| Compound | Case | Method | Result |
|---|---|---|---|
| the transition state of the gas-phase oxidative addition Ru(Me-amd)2(CO) + Si2H6 → Ru(Me-amd)2(SiH3)2(CO) | singlet path; Me-amd: N,N'-dimethylacetamidinate | ωB97X-D3(BJ) | imag. freq. (abs. value) 174 1/cm; sum of Hirshfeld atomic charges Σq over the fragment from reactant 1 0.05 e |
| the transition state of the gas-phase ligand exchange GeCl2(CH3)2 + Al(CH3)3 → GeCl(CH3)3 + Al(CH3)2Cl | singlet path | ωB97X-D3(BJ) | imag. freq. (abs. value) 189 1/cm; sum of Hirshfeld atomic charges Σq over the fragment from reactant 1 0.15 e |
| Hf(OH)2Cl2 + H2O → Hf(OH)3Cl + HCl protolysis transition state in the gas phase | singlet pathway | ωB97X-D3(BJ) | imag. freq. (abs. value) 227 1/cm; sum of Hirshfeld atomic charges Σq over the fragment from reactant 1 0.03 e |
| transition state of the gas-phase reaction CoCp2 + SiCl(OSiH3)3 → CoCpCl + Si(OSiH3)3(cyclo[CHCHCHCHCH]) | quartet path; second reactant: a molecular model of a chloride; surface modeled: silica | ωB97X-D3(BJ) | imag. freq. (abs. value) 198 1/cm; sum of Hirshfeld atomic charges Σq over the fragment from reactant 1 0.09 e; sum of atomic spin populations over the first reactant 2.93 |
| the transition state of the gas-phase oxygen transfer NiCl2 + N2O → NiOCl2 + N2 | quintet path | ωB97X-D3(BJ) | imag. freq. (abs. value) 418 1/cm; sum of Hirshfeld atomic charges Σq over the fragment from reactant 1 -0.17 e; sum of atomic spin populations over the first reactant 2.03 |
| Pt(CH3)Cl(CO)2 + HCl → PtCl2(CO)2 + CH4 protolysis transition state in the gas phase | singlet pathway | ωB97X-D3(BJ) | imag. freq. (abs. value) 796 1/cm; platinum–hydrogen interatomic distance for the additional bond joining the reactants 1.93 Å; order of the additional platinum-hydrogen bond between the two reacting species from Mayer analysis 0.15; sum of Hirshfeld atomic charges Σq over the fragment from reactant 1 0.39 e |
| SiF3NH2 + NH3 → SiF2(NH2)2 + HF protolysis transition state in the gas phase | singlet pathway | ωB97X-D3(BJ) | imag. freq. (abs. value) 716 1/cm; sum of Hirshfeld atomic charges Σq over the fragment from reactant 1 -0.23 e |
| activated complex through which CH3CH2I oxidatively adds to IrCl3 in the gas phase to yield Ir(C2H5)Cl3I | singlet pathway | ωB97X-D3(BJ) | imag. freq. (abs. value) 72 1/cm; iridium–hydrogen interatomic distance for the additional bond joining the reactants 1.87 Å; order of the additional iridium-hydrogen bond between the two reacting species from Mayer analysis 0.23; chlorine–iodine interatomic distance for the additional bond joining the reactants 4.92 Å; order of the additional chlorine-iodine bond between the two reacting species from Mayer analysis 0.14; sum of Hirshfeld atomic charges Σq over the fragment from reactant 1 -0.18 e |